Calculated properties

crystal; symmetry; system; functional; remark; density of states within about 0.4 eV of the Fermi energy [states/eV per atom]
Sr3Rh2Zn; R-3c; neutral Sr interstitial, 24-atom cell; DFT-HSE06; doubtful: the average over energy may be far from the value at the Fermi level itself, and can even change the other way; 0.388
Ti4MnRh3; P4/mmm; -; rev-vdW-DF2; doubtful: the cells may differ in a second way, such as a distortion that only some of them made, so their differences needn't come from the stated change; 0.877